Computed values

Formula	Method	Remark	r(Pt···F) of the scissile bond in the transition structure [Å]	F-Si bond length in the transition state (forming bond) [Å]	TS imaginary mode frequency with a frozen slab (absolute value) [cm-1]	net QTAIM charge on the adsorbate in the transition state [e]	Zero-point energy correction to the forward activation energy [eV]
reaction PtF6* + Si* → PtF5* + SiF* on Si-terminated PtSi(011) (axes b < a < c)	rev-vdW-DF2	the surface itself rearranges; DFT didn't follow the whole path	2.18	3.34	24	-1.36	0.00